Calculated properties

## alpha-quartz SiO2 (P3_221), pair made of a S dopant on an O site and interstitial F, charge +1, C1 symmetry
RPBE at r2SCAN's lattice results
bond length F-S (at the defect): 1.645 Å